Calculated properties

- rutile PbO2, -1.5% uniaxial strain parallel to [100]: B3LYP energy relative to the unstrained cell 0.365 meV/atom, uniaxial stress, positive in tension -0.809 GPa
- SiGe (Imm2), at 2 GPa: Tersoff (force field) volume 22.1 Å³ per atom